Computed values

Compound & Symmetry & Case & Functional & Remark & Result \\
\hline
triclinic Fe$_{2}$RuPdP$_{4}$ & P$\bar{1}$, no. 2 & - & r2SCAN+rVV10 & - & mean atomic volume 12.6 Å3/atom \\
orthorhombic La$_{2}$TbTiO$_{6}$ & Pmn2$_{1}$, no. 31 & - & r2SCAN+U & 4f levels left out & calculated smallest valence-to-conduction band separation at the same k-point 1.30 eV \\
monoclinic Cu$_{2}$PO$_{4}$ & C2/c, no. 15 & - & r2SCAN+rVV10 & - & crystallographic density D$_{x}$ 4.71 g/cm³; cohesive energy (E$_{coh}$) 4.90 eV atom⁻¹ \\
K8Ag2MoS8 & P2/c & - & r2SCAN meta-GGA & - & net magnetization 0.00 Bohr magnetons per atom \\
hexagonal Al$_{3}$B & P$\bar{6}$m2, no. 187 & - & r2SCAN meta-GGA & - & crystallographic density D$_{x}$ 2.83 g/cm³; energy relative to the most stable decomposition products 27 meV atom⁻¹; cohesive energy (E$_{coh}$) 4.24 eV atom⁻¹; total DOS at the Fermi energy 0.28 per eV per atom \\
monoclinic Sm$_{2}$Co$_{2}$Si$_{2}$B & C2/m, no. 12 & - & r2SCAN meta-GGA & - & shear modulus G 70 GPa; Young's modulus of elasticity 172 GPa \\
hexagonal MnFe$_{3}$In$_{4}$O$_{12}$ & P6$_{3}$/mmc, no. 194 & - & r2SCAN+U & the magnetic order is undecided & net magnetization 0.00 Bohr magnetons per atom \\
NaFeS2 & I-42d & (110) surface & r2SCAN meta-GGA & - & surface energy per unit area 0.57 J/m² \\
Zn2AuInO4 & R3m & - & HSE06 hybrid DFT & - & calculated smallest valence-to-conduction band separation at the same k-point 2.38 eV; calculated band-gap energy (incl. SOC) 1.02 eV \\
tetragonal Sr$_{3}$CaAl$_{2}$Ru$_{2}$O$_{12}$ & P4$_{2}$/nnm, no. 134 & - & r2SCAN meta-GGA & - & mean atomic volume 11.2 Å3/atom \\
tetragonal FeAuSi$_{2}$ & P4/mmm, no. 123 & - & r2SCAN meta-GGA & - & max. atomic moment 0.57 Bohr magnetons; saturation magnetization 0.02 T; absolute spin polarisation at the Fermi level 24 %; energy of the lowest non-ferromagnetic order relative to the ferromagnetic state -6 meV per magnetic atom \\
orthorhombic ReFeNi$_{2}$ & Pmmn, no. 59 & - & r2SCAN meta-GGA & - & crystallographic density D$_{x}$ 12.33 g/cm³; energy relative to the most stable decomposition products 185 meV atom⁻¹; cohesive energy (E$_{coh}$) 5.31 eV atom⁻¹; total DOS at the Fermi energy 0.89 per eV per atom \\
(1 1 1)-oriented orthorhombic ZrTiCr$_{2}$Ge$_{2}$ surface & Pmc2$_{1}$, no. 26 & - & r2SCAN meta-GGA & - & surface energy per unit area 1.89 J/m² \\
BiAs & C2/m & - & r2SCAN+rVV10 & - & shear modulus G 16 GPa; Young's modulus of elasticity 40 GPa \\
rhombohedral Cs$_{3}$Au$_{3}$Sn$_{2}$ & R$\bar{3}$m, no. 166 & - & r2SCAN meta-GGA & - & E$_{f}$ -0.39 eV atom⁻¹ \\
tetragonal Cu$_{6}$In & P4/mmm, no. 123 & - & r2SCAN meta-GGA & - & mean atomic volume 13.6 Å3/atom \\